Formula, Space group, System, Theory, Remark, Result
zircon-type ScVO₄, "I4₁/amd, tetragonal", "Pb replacing Sc (Pb_Sc), doped with 25% lead", MS-B86bl, "doubtful: the moment doesn't fit the electron count, so bands are partly filled on this k-mesh", net spin magnetic moment per cell 0.664 μB; largest atomic spin magnetic moment 0.202 μB
Zn4S2SeTe, P3m1, -, DFT (PBEsol), -, a 3.963 angstrom; lattice parameter c 13.00 angstrom
monoclinic Ca₃Pd₇Ag₂, "C2/m, monoclinic", "neutral Ca vacancy (V_Ca) (16-fold site), 36-atom host supercell, chemical potentials taken from the elemental phases", AM05, doubtful: it includes the strain energy of another functional's geometry, energy of formation 3.59 eV
monoclinic SrCaAl₂O₅, "Cm, monoclinic", -, HSE06 hybrid DFT, -, V/N 11.9 A^3/atom
tetragonal La₂Au₃ZnGa₄, "P4̄m2, tetragonal", "neutral Au vacancy (V_Au) (4-fold site), 30-atom host supercell, chemical potentials taken from the elemental phases", r2SCAN meta-GGA, -, energy of formation 1.77 eV
WPd2, I4/mmm, "neutral Pd-on-W antisite, 27-atom cell, Pd-rich", PET-OMat-S (machine-learned potential), -, energy of formation -0.42 eV
trigonal Sr₆ZnBi₂, "P31m, trigonal", "neutral Sr vacancy (V_Sr) (11-fold site), 27-atom simulation cell", HSE06 hybrid DFT, "doubtful: the average over energy may be far from the value at the Fermi level itself, and can even change the other way", density of states within about 0.4 eV of the Fermi energy 0.282 states/eV per atom
rhombohedral CdPbO₃(0001) slab, "R3̄, rhombohedral", 10.0 Å thick, mBEEF, -, E_vac − E_CBM 5.53 eV
monoclinic Li₂CaI₄(010) slab, "C2/m, monoclinic", 11.4 Å thick, PET-OMat-S (machine-learned potential), -, surface energy 0.19 J m⁻²
monoclinic Pt₄CuGa, "C2/m, monoclinic", -, HISS, -, theoretical E_gap 0.00 eV
tetragonal Sc₅Bi₄Te, "I4/mmm, tetragonal", -, r2SCAN meta-GGA, -, density of states within about 0.4 eV of the Fermi energy 0.337 states/eV per atom
rhombohedral CaMgSc₄O₈, "R3m, rhombohedral", "Ag replacing Ca (Ag_Ca), 1 in every 4 substituted", DFT (PBEsol), -, net spin magnetic moment per cell 1 μB; largest atomic spin magnetic moment 0.419 μB